DFT results

With DFT-PBEsol, we obtain for MnSe(10$\bar{1}$0) surface [P6$_3$mc] (7.2 Å thick layer) (remark: not the ground state) a highest spin magnetic moment among all atomic sites of 4.232 Bohr magnetons. Calculations on Cs$_2$InCrI$_6$(110) surface [Fm$\bar{3}$m] (12.5 Å thick layer) with DFT-r2SCAN (remark: not the ground state) yield a highest spin magnetic moment among all atomic sites of 3.351 Bohr magnetons. Calculations on Sr$_2$CuGe$_2$O$_7$ [P$\bar{4}$2$_1$m] with DFT-PBEsol yield a highest spin magnetic moment among all atomic sites of 0.615 Bohr magnetons. With HISS, we obtain for In$_2$VO$_5$(010) surface [Cmcm] (10.7 Å thick layer) a highest spin magnetic moment among all atomic sites of 1.331 Bohr magnetons. With vdW-DF2, we obtain for BaVSnF6 [P1] a highest spin magnetic moment among all atomic sites of 2.567 Bohr magnetons. Calculations on a sheet of CrSiTe3 [R-3] (1 layer) with r2SCAN+D3(BJ) yield a highest spin magnetic moment among all atomic sites of 3.321 Bohr magnetons. Calculations on Ag$_2$MnGeS$_4$ [I$\bar{4}$] with DFT-PBEsol yield a highest spin magnetic moment among all atomic sites of 3.985 Bohr magnetons. With DFT-HSE06, we obtain for a film with its surfaces parallel to the (0001) planes of Co$_2$Se$_3$ (ca. 10 Å thick, outermost cobalt exchanged for chromium) (remark: doubtful: a label or description may not fit the structure that was computed) a highest spin magnetic moment among all atomic sites of 2.999 Bohr magnetons. Calculations on Va$_\text{Al}^{0}$ (site 3 of 5) in GaAl$_7$N$_8$ [Amm2] (48-atom simulation cell) with TASK yield a highest spin magnetic moment among all atomic sites of 0.344 Bohr magnetons. Calculations on Ca2RuCuO6 [R3] with PBEsol+SOC yield a highest spin magnetic moment among all atomic sites of 1.087 Bohr magnetons and a magnitude of the largest atomic orbital magnetic moment of 0.049 Bohr magnetons. With DFT-PBEsol, we obtain for Mn$_2$ZrWO$_8$(010) surface [Cmmm] (10.5 Å thick layer) (remark: not the ground state) a highest spin magnetic moment among all atomic sites of 3.326 Bohr magnetons. Calculations on TiIrCoSi [F$\bar{4}$3m] with PBEsol+SOC (remark: not the ground state) yield a highest spin magnetic moment among all atomic sites of 1.448 Bohr magnetons and a magnitude of the largest atomic orbital magnetic moment of 0.018 Bohr magnetons.